* Sc2PCl3 (P4/mmm, tetragonal), hafnium replacing scandium (HfSc), 1-in-8 replacement: DFT-PBE density of states N(E) averaged over approximately EF ± 0.4 eV 0.276 states/eV per atom
* NbAsP (C2/m, monoclinic): DFT-PBE density of states N(E) averaged over approximately EF ± 0.4 eV 0.162 states/eV per atom